Computed values

r2SCAN+rVV10//rev-vdW-DF2 predicts that the elementary step HCl* → Cl* + H* on the Si-terminated NiSi₂(111) surface bearing 9.5 pre-adsorbed Cl per nm² (A = 1.15 nm²) (remark: the same calculation in rev-vdW-DF2 missed its lab check on clean surfaces' barriers; the surface itself rearranges; the layer rearranges into a higher form than its reference, and a lower one may exist) has an activation barrier from the adsorbed reactant of 1.39 eV, a reverse activation barrier from the separately adsorbed products of 1.55 eV, an energy of the transition state relative to the gas-phase reactant of 1.18 eV and an energy of the transition state less that on the clean surface, both relative to the gas of 1.11 eV. RPBE//rev-vdW-DF2 gives the reaction Ru(cymene)(chd)* + O* → Ru(cyclo[C(CH(CH3)2)CHCHC(CH2)CHCH])(chd)* + OH* on Ru(0001) precovered with 5.0 O per nm² (1.59 nm² cell, chd: 1,3-cyclohexadiene, cymene: p-cymene) (remark: the clean surface's cell may differ in width) an energy of the transition state less that on the clean surface, both relative to the gas of 0.95 eV. LAK on r2SCAN geometries gives a Zn atom (bonded to 4 O at 1.86 to 1.98 Å) in amorphous indium gallium zinc oxide with an atomic ratio of In:Ga:Zn = 5:1:6 (pristine, quenched model 5) (remark: such values missed their lab check; a learned potential made the glass) a quadrupole coupling C_Q of ⁶⁷Zn of -13.6 MHz. r2SCAN-D4/SMD//B3LYP-D4 gives Si–O bond cleavage in Si(OH)₃-OTi(OH)₃ (titanium silicate cluster model) by HF with H₃O⁺ in aqueous solution (reactants plus 3 explicit H2O, preformed etchant complex conc. 1 M, associative mechanism) (remark: this method missed its lab check; includes the metal's uptake of water; the metal may hold too few waters; forms with a further bridge, which can be much lower, were left out) a Gibbs energy of the reactant complex relative to the separated reactants (25 °C) of -25.0 kJ/mol, a Gibbs energy of the first transition state relative to the separated reactants (Si-F forms and H transfer, 25 °C) of 8.5 kJ/mol, a Gibbs energy of the intermediate relative to the separated reactants (adduct, 25 °C) of -25.0 kJ/mol, a Gibbs energy of the second transition state relative to the separated reactants (Si-O breaks, 25 °C) of 3.0 kJ/mol and a Gibbs energy of the product complex relative to the separated reactants (25 °C) of -13.8 kJ/mol. r2SCAN+rVV10//rev-vdW-DF2 gives CH₃CH₂OH on Rh(111) at an initial Cp coverage of 1.9 nm⁻² (A = 1.57 nm²) (remark: the same calculation in rev-vdW-DF2 missed its lab check on clean surfaces; the slab's lower magnetic state isn't used) an adsorption energy (negative if bound) of -0.79 eV. r2SCAN molecular dynamics predicts that the recoil ejection of SiI from the surface of (2×1)-reconstructed Si(100) surface with one H per dimer atom, of which 5.1 per nm² are then replaced with I (kick along the outward normal to the group SiI as a whole, which has 3 Si-Si bonds to the surface and whose Si lies 2.35 Å below the highest atom, 1.18 nm² cell at 0 K, one trajectory after a recoil of 28.13 eV, the departing fragment being the kicked atoms with any ligands that hung on them, less any that have broken away) has a magnetic moment within the departing fragment's atomic spheres (at 8.91 fs) of 0.00 μB, a magnetic moment within the departing fragment's atomic spheres (at 18.1 fs) of 0.00 μB, a magnetic moment within the departing fragment's atomic spheres (at 27.41 fs) of 0.23 μB, a magnetic moment within the departing fragment's atomic spheres (at 36.87 fs) of 0.23 μB, a magnetic moment within the departing fragment's atomic spheres (at 46.49 fs) of 0.15 μB and a magnetic moment within the departing fragment's atomic spheres (at 56.3 fs) of 0.12 μB. PW6B95-D3(BJ)//ωB97X-D3(BJ) predicts that the gas-phase abstraction reaction of H atoms with Al(C₂H₅)₃ to give Al(C₂H₄)(C₂H₅)₂ and H₂ has a reaction enthalpy at 298 K of -82.9 kJ/mol. PBE0-D3(BJ)/SMD//B3LYP-D4 predicts that the cleavage of the Ge–H bond in the SiGe cluster model Ge(GeH₃)(SiH₃)₂–H by HF in aqueous solution (direct reaction in 1 M etchant without forming an adduct, 3 extra explicit solvent waters) (remark: this method missed its lab check; ωB97M-V's barriers for Ge and SiGe are far above those from measured etch rates) has a Gibbs energy barrier at 25 °C (largest rise from the reactants or any minimum reached first) of 146.2 kJ/mol and a log10 of the Eyring rate per bond in s⁻¹ (25 °C, 1 mol/L of etchant) of -12.8. r2SCAN+rVV10 gives single Re atom on freestanding 1T-HfSe₂ monolayer with one Se vacancy in the top Se layer (adsorbed from below) (remark: this method missed its lab check) a height above the sheet's mid-plane of -1.52 Å. DFT (r2SCAN) predicts that the point defect Au(Hf) in ordered Hf₀.₅Zr₀.₅O₂ in Pc, no. 7 (total magnetic moment 0 μB for q = -3 and 1 μB for q = -4) (remark: it has rearranged away from the named sites; one charge is never the lowest (negative U); the host also self-traps holes; such energies were too low in their lab check) has a vertical emission energy if radiative (hole capture at charge -4) of 2.93 eV. r2SCAN-D4/SMD//B3LYP-D4 with no outer waters gives the [TiCl(OH)(H₂O)₄]²⁺, H⁺/[TiCl(H₂O)₅]²⁺ couple in aqueous solution (remark: the same calculation in ωB97M-V/SMD missed its lab check; the method's mean absolute error on like measurements is 0.26 V) a standard reduction potential vs SHE of 0.11 V. r2SCAN+rVV10 predicts that the ligand transfer F* + AlCl3 → Cl* + AlFCl2, which hands Cl to a top Li atom (originally bonded to 5 F) on LiF(100) (cell area 1.18 nm²) (remark: this method missed its lab check on barriers; a higher saddle may lie on the way; a lower path may exist) has an activation barrier (from the adsorbed state) of 0.94 eV, a transition-state energy (relative to the separated reactants) of -0.94 eV, a reverse barrier (from the adsorbed products) of 0.83 eV and an overall barrier (largest rise from any state to a later one, desorption included) of 1.94 eV. optB86b-vdW on r2SCAN geometries predicts that Osᵢ migration in NbC (niobium carbide) in Fm-3m, no. 225 (remark: not checked against measurements) has a migration barrier (in all three dimensions) of 1.17 eV and a solution energy at the highest saddle (against bulk Os) of 10.10 eV. r2SCAN+rVV10 gives the reaction Ga(NH3)* + 3 F* → Ga vacancy + GaF3(NH3)(g) at a top Ga atom (originally bonded to 5 F) on non-crystalline GaF₃ (cell area 1.39 nm²) (remark: not checked against measurements; one site of one small amorphous model) a desorption energy of the etch product of 3.07 eV. r2SCAN with semicore states predicts that an In atom (bonded to 5 O at 2.06 to 2.18 Å) in amorphous indium gallium zinc oxide with an atomic ratio of In:Ga:Zn = 3:1:1 (pristine, quenched model 6) (remark: such values missed their lab check, which had only other elements; a learned potential made the glass) has a quadrupole coupling C_Q of ¹¹⁵In of 121 MHz. transition-state theory on r2SCAN+rVV10 predicts that the reaction O-H* + Ti(OiPr)4 → O-Ti(OiPr)3* + iPrOH (first ligand exchange) on hydroxylated wurtzite ZnO(0001), with 5.6 bridging OH per nm² (1.08 nm² cell) (remark: this method missed its lab check on barriers; crowded by its periodic images; the polar slab has an unscreened field; the products lie above the transition state) has a log10 of the rate constant of crossing the barrier in s⁻¹ (from the adsorbed state, 100 °C) of 2.5, a log10 of the rate constant of crossing the barrier in s⁻¹ (from the adsorbed state, 200 °C) of 4.6, a log10 of the rate constant of crossing the barrier in s⁻¹ (from the adsorbed state, 300 °C) of 6.0 and a log10 of the rate constant of crossing the barrier in s⁻¹ (from the adsorbed state, 400 °C) of 7.0.